Computed values

Crystal; Symmetry; Functional; Remark; Mean Fermi speed [10⁵ m/s]
L1₂-ordered AgPt3; -; r2SCAN+SOC; doubtful; 3.590
AuCa2Ga; P4/mmm, no. 123; PBEsol; doubtful; 5.544
MgSc2Zn; P4/mmm; OFR2; doubtful; 2.180
FeRuScTa; F-43m, no. 216; r2SCAN; doubtful; 3.193
tetragonal cerium dicarbide; I4/mmm, no. 139; LDA; -; 1.409
BaMg3; Fm-3m, no. 225; HSE06; doubtful; 3.683
AuZr3; P4/mmm, no. 123; HSE06; doubtful; 3.339
AsTe2; P-3m1, no. 164; HSE06; doubtful; 10.41